crystal & space group & system & theory & result \\
\hline
Sr$_2$PtH$_4$ & #139 & -2% biaxial strain parallel to (001) & vdW-DF3-opt1 & strain energy 3.952 meV per atom; average in-plane normal stress (+ tensile, − compressive) -2.163 GPa \\
TiSi$_3$C$_4$ & #156 & +1.6% uniaxial deformation along [1$\bar{1}$00] & r2SCAN meta-GGA & strain energy 3.394 meV per atom; uniaxial stress (tension positive) 6.271 GPa \\
zinc-blende GaSb & - & shear strain of +4.5% between the [110] and [001] directions & vdW-DF-C09 & strain energy 6.713 meV per atom; shear stress 1.662 GPa \\
SnGe$_2$ & #164 & (0001)-plane biaxial strain: +1%, cell clamped out of plane & PET-OMat-S (machine-learned potential) & strain energy 2.103 meV per atom; average in-plane normal stress (+ tensile, − compressive) 1.172 GPa \\
BaMnWO$_6$ & #149 & +2% strain along [11$\bar{2}$0], no Poisson relaxation & CHGNet 0.3.0 (machine-learned potential) & strain energy 2.624 meV per atom; uniaxial stress (tension positive) 2.836 GPa \\
B20 CoSi & P213 & +2.4% uniaxial strain along [110] & SG4 & strain energy 5.869 meV per atom; uniaxial stress (tension positive) 7.398 GPa \\
BaIn$_2$TeSe$_3$ & #5 & -1% biaxial strain parallel to (100) & r2SCAN meta-GGA & strain energy 0.984 meV per atom; average in-plane normal stress (+ tensile, − compressive) -0.473 GPa \\
Na$_2$LiInBr$_2$Cl$_4$ & #1 & +1.6% uniaxial deformation along [100] & GGA-PBEsol & strain energy 0.590 meV per atom; uniaxial stress (tension positive) 0.446 GPa \\
W$_4$Nb$_3$Mo & #8 & +0.75% biaxial strain parallel to (001) & PET-MAD-S 1.6 (machine-learned potential) & strain energy 1.823 meV per atom; average in-plane normal stress (+ tensile, − compressive) 2.276 GPa \\
orthorhombic AgCNS & Pnnm & -3% biaxial strain in the (001) plane, other dimensions held & r2SCAN meta-GGA & strain energy 7.134 meV per atom; average in-plane normal stress (+ tensile, − compressive) -2.084 GPa \\
MgCdS2 & R3m & -0.75% biaxial strain in the (0001) plane & mBEEF & strain energy 1.176 meV per atom; average in-plane normal stress (+ tensile, − compressive) -0.850 GPa \\
zinc-blende HgSe & #216 & -1.5% strain along [111], no Poisson relaxation & PBEsol+D3(BJ) & strain energy 1.787 meV per atom; uniaxial stress (tension positive) -1.271 GPa \\
ordered Ga$_{0.5}$Al$_{0.5}$P & #115 & +3% strain along [100], no Poisson relaxation & PBEsol+D3(BJ) & strain energy 8.806 meV per atom; uniaxial stress (tension positive) 4.662 GPa \\
SnB2TiO6 & R-3 & +1.6% biaxial strain in the (11-20) plane & GGA-PBEsol & strain energy 3.774 meV per atom; average in-plane normal stress (+ tensile, − compressive) 3.354 GPa \\
wurtzite AlN & - & -1.6% biaxial strain parallel to (11$\bar{2}$0) & rMS-RPBEl & strain energy 6.999 meV per atom; average in-plane normal stress (+ tensile, − compressive) -6.311 GPa \\
thortveitite-type Sc$_2$Ge$_2$O$_7$ & - & -3% biaxial strain parallel to (100) & optB88-vdW & strain energy 13.28 meV per atom; average in-plane normal stress (+ tensile, − compressive) -5.559 GPa \\